First-principles data

[r2SCAN meta-GGA] rhombohedral Hf2Ti2NbN5 (R3m), tungsten at the niobium position (W_Nb), on 1 of 4 sublattice sites: lattice constant a = 3.107 Å, lattice constant c = 38.00 Å, mean distance from the doped site to its 6 nearest neighbours = 2.221 Å, change in volume per atom = -0.324 %